With r²SCAN, we obtain for TaW2MoP4 (Pmm2) a volume of 14.8 Å³/atom.
Calculations on orthorhombic Cs2PtI2Br2 (No. 25) with HSE06 yield an electron effective mass of 0.76 m_e.
Calculations on cubic TiRhCuGa (No. 216) with HSE06 yield a formation energy of -0.64 eV/atom.
Calculations on orthorhombic Sr2Zn4AlGaGe2 (No. 38) with PET-OMAD-S (machine-learned potential) yield a formation energy of -0.38 eV/atom.
Calculations on rhombohedral CuAlF6 (No. 148) with r²SCAN yield a formation energy of -2.73 eV/atom.
Calculations on orthorhombic B2NP (No. 31) (at a pressure of 3 GPa) with HSE06 yield a calculated band gap of 1.23 eV.
Calculations on Fe3GaGe2 (Cmmm) with SevenNet-l3i5 (machine-learned potential) yield a volume of 14.6 Å³/atom.
With r²SCAN, we obtain for Y2WN4 (Fddd) (on the lattice of La2WN4) a mean distance to the nearest neighbour of 2.060 Å and a mean distance from the Y site to its 6 nearest neighbours of 2.550 Å.
With PBEsol, we obtain for trigonal CsLi5Bi2 (No. 156) (remark: without LO-TO splitting) a highest zone-center phonon of 429 cm-1.
With r²SCAN, we obtain for cubic La3ScS (No. 221) (remark: without LO-TO splitting) a highest zone-center phonon of 322 cm-1.
Calculations on tetragonal Cu3BiS4 (No. 121) with HSE06 yield a density of states within about 0.2 eV of the Fermi level of 0.182 states/eV per atom.
Calculations on hexagonal Fe3PbGe2 (No. 187) (in the Fe3Sn2Pb lattice) with PBEsol+DMFT yield a largest lasting moment of a d shell in the paramagnet of 2.015 μB and a largest instantaneous moment of a d shell of 2.459 μB.
Calculations on Cd3S2Se (P31m) with r²SCAN yield a formation energy of -0.80 eV/atom.
Calculations on orthorhombic Nb5Cu (No. 65) with PBEsol (remark: without LO-TO splitting) yield a highest zone-center phonon of 242 cm-1.
With r²SCAN+D3(BJ), we obtain for rhombohedral hafnium diselenide (No. 166) (at a pressure of 0.5 GPa) (remark: without LO-TO splitting) a highest zone-center phonon of 223 cm-1.
Calculations on cubic MnCo2Ge (No. 225) (+0.8% uniaxial deformation along [111]) with rev-vdW-DF2+SOC yield a magnetic moment of 1.25 μB/atom. In experiments on unstrained MnCo2Ge (Fm-3m), the saturation moment per atom is 1.27 μB (magnetisation measurement).